Computed values

ωB97M-V//ωB97X-D3(BJ) run on gas-phase dissociative ionization e⁻ + Sc(vinyl)Cl2 → ScCl2⁺ + C2H3 + 2 e⁻ (remark: not checked against measurements) finished: thermodynamic threshold (T = 0 K) = 10.68 eV
PBE0-D3(BJ)/SMD//B3LYP-D4 run on the aqueous reaction NH3 + Ga(OH)2(OGa(OH)2(H2O))(H2O) → Ga(OH)2(NH2)(H2O) + Ga(OH)3(H2O), undissociated molecules at 1 mol/L in pure water, no explicit solvent (remark: checked against only a few measurements) finished: Gibbs free energy of reaction at 25 °C = -0.2 kJ/mol
r2SCAN+rVV10 run on hydroxylated m-ZrO2(-111), bridging OH coverage 4.5 nm⁻², H2 adsorbed on a full inhibitor layer of acetic acid (bound by AcOH + OH* → C2H3O2* + H2O; 4.5 per nm²), surface cell area 1.33 nm² finished: minimum H(molecule)–Zr(surface) distance = 2.54 angstrom, Bader net charge of the adsorbate = 0.01 e
r2SCAN+rVV10 run on clean Si(001)-(2×1) modelled with a four-dimer supercell, reaction Si2H6(g) → SiH3* + SiH3* (dissociative adsorption; the two halves go to facing atoms of two dimer rows) at whichever two nearby dimer atoms give the lowest path (bare Si and bare Si), 1.18 nm² supercell (remark: a state with two lone dangling bonds may have a lower, spin-polarized form; its electronic state is in doubt) finished: length of the shorter of the two new Si–Si bonds in the product = 2.34 angstrom, length of the longer of the two new Si–Si bonds in the product = 2.35 angstrom
r²SCAN run on amorphous In-Ga-Zn oxide (In:Ga:Zn = 1:2:1), Ga atom (neighbours O at 1.75, 1.83, 1.84 and 2.17 Å; nearest metal Ga at 2.77 Å; 2.64 Å from the defect) at an O vacancy (charge +2; the missing O was bonded to 3 Ga; nearest metals Ga at 2.5 Å, Ga at 2.6 Å, Ga at 2.8 Å, Zn at 3.5 Å and Ga at 3.6 Å) (remark: such values missed their lab check; a learned potential made the glass; includes a lasting rearrangement of the glass) finished: ⁷¹Ga quadrupole coupling constant (C_Q) = 45.3 MHz, electric field gradient asymmetry parameter = 0.39
LC-ωPBE-D3(BJ)/SMD//B3LYP-D4 run on wet-chemical scission of the aluminum silicate model compound Al(OH)2(H2O)–OSi(OH)3 at its Al–O bond by aqueous H2O2 along a pathway that conserves the O–O bond, 3 additional explicit waters, etchant concentration 1 mol/L, via initial coordination of the entering group to the metal (remark: this method missed its lab check; includes the metal's uptake of water; the metal may hold too few waters; forms with a further bridge, which can be much lower, were left out) finished: Gibbs energy ΔG at 25 °C of the third intermediate referenced to the separated reactants (uncleaved bond, new ligand other than water at the metal centre) = 34.0 kJ/mol, G(TS4) − G(separated reactants) for Al-O cleavage at 25 °C = 55.0 kJ/mol, ΔGPC relative to isolated reactants (T = 25 °C) = 24.1 kJ/mol
r2SCAN-D4/SMD//B3LYP-D4 with no outer waters run on aqueous conversion of [Ni(C6H4O2)(H2O)4] (octahedral, triplet, ligand bound by 2 phenolic O) to [Ni(C6H5O2)(OH)(H2O)4] (octahedral, triplet, ligand bound by 1 phenolic O, protonated at phenolic O), balanced by liquid water; ligand, in any protonation state: catecholate (remark: not checked against measurements; a structure keeps a stray imaginary mode) finished: ΔG°(25 °C) = 27.2 kJ/mol
r2SCAN+rVV10//rev-vdW-DF2 run on B13N2 (No. 166) (remark: has imaginary modes; only collinear orders in a small cell were searched) finished: M_tot per f.u. = 1 Bohr magnetons, largest site-resolved magnetic moment = 0.43 Bohr magnetons
r2SCAN+rVV10 run on tetragonal P42/nmc HfO2 with Ce substituting 3.12% of the cations, unstressed, disorder represented by a single Hf31CeO64 quasirandom cell finished: effective coordination number around Ce = 7.6, mean Ce bond length = 2.286 angstrom, effective coordination number around Hf = 6.6, mean Hf bond length = 2.140 angstrom, effective coordination number around O = 3.3, mean O bond length = 2.144 angstrom
ωB97M-V without VV10//ωB97X-D3(BJ) run on gaseous IrF, name: iridium monofluoride finished: dipole moment = 3.60 D
r²SCAN run on a-In–Ga–Zn–O with cation ratio In:Ga:Zn = 2:3:1, O atom (bonded to 3 In; 3.55 Å from the defect) at an O vacancy (charge 0; the missing O was bonded to 1 In and 3 Ga; nearest metals In at 1.8 Å, Ga at 2.0 Å, Ga at 2.3 Å, Ga at 2.3 Å and Zn at 3.5 Å) (remark: such values missed their lab check; a learned potential made the glass) finished: C_Q (e²qQ/h) of ¹⁷O = 5.23 MHz, electric field gradient asymmetry parameter = 0.21
PBEsol ΔSCF on r2SCAN geometries run on IGZO (No. 10), complex of N at the O position and Ga on the Zn site, Ga and Zn ordered in rows, charge 0, on the O site with 2 Ga at 1.89 to 1.90 Å and 2 Zn at 1.99 to 2.34 Å, atom: Ga with 4 O at 1.90 to 2.00 Å and 1 N at 2.00 Å, part of the defect (remark: such values missed their lab check, which had only other elements) finished: Ga 2p core-level shift (CLS) referenced to the ideal bulk crystal = -0.25 eV